Simulation summary

r²SCAN predicts that the (101) face of chalcopyrite BeSnP$_2$ has a surface energy of 0.97 J/m2.
r2SCAN+U predicts that Mg$_9$Ni$_8$O$_{18}$ (P321, no. 150) has a shear modulus of 111 GPa and a Young's modulus of 276 GPa.
strained cells' levels (r2SCAN, without spin-orbit coupling) predicts that ordered Sn$_{0.5}$Ge$_{0.5}$S (P2$_1$/m, no. 11) (temperature: 600, bands: hse06, carriers: electrons, doping: 19) has an electrons' deformation potential of 2.3 eV.
r2SCAN+rVV10, from the optical spectrum predicts that SnBi$_8$Se (Imm2, no. 44) has a plasma energy of the free electrons of 1.60 eV.
r²SCAN predicts that TiGeO3 (R-3) has a shear modulus of 24 GPa and a Young's modulus of 60 GPa.
GGA-PBEsol gives Pd$_2$Te$_3$ (R$\bar{3}$c, no. 167) a formation energy of -0.32 eV/atom.
HSE06 predicts that LiSi3As3 (C2/m) has a calculated least direct gap of 2.25 eV.
r²SCAN predicts that Cu$_3$Ag (P4/nmm, no. 129) has a shear modulus of 33 GPa and a Young's modulus of 91 GPa.
r²SCAN predicts that Sc$_6$WO$_{12}$ (R$\bar{3}$, no. 148) has a volume of 14.7 Å³/atom.
HSE06 gives stannite Cu$_2$HgSiTe$_4$ (I$\bar{4}$2m, no. 121) a formation energy of -0.24 eV/atom.
r²SCAN gives TiTa$_4$B$_{10}$ (C2/m, no. 12) a density of 10.32 g/cm³, an energy above competing phases of 22 meV/atom, a cohesive energy of 7.36 eV/atom and a states at Fermi level of 0.19 per eV per atom.
r2SCAN+rVV10, from the optical spectrum predicts that Ca$_2$Sc$_6$S$_9$ (P$\bar{3}$1m, no. 162) has a plasma energy of the free electrons of 3.40 eV.
strained cells' stresses (r2SCAN+rVV10) predicts that Ca$_4$SbBr$_5$ (I4$_1$/amd, no. 141) (temperature: 300, bands: hse06, carriers: holes, doping: 19) has a longitudinal modulus, as AMSET was given it of 46 GPa.
r²SCAN predicts that HfTi2VCN3 (P4/mmm) has a density of 7.78 g/cm³, an energy above competing phases of 61 meV/atom, a cohesive energy of 6.85 eV/atom and a states at Fermi level of 0.36 per eV per atom.
r²SCAN gives TiO$_2$ (Pbcn, no. 60) (gap: HSE06, wavelength: 589, thickness: 500) a calculated Kane energy of the transition across the least direct gap of 0.00 eV.
r²SCAN gives ScZr$_5$Be$_2$B$_{10}$ (P2/m, no. 10) a calculated band gap of 0.00 eV.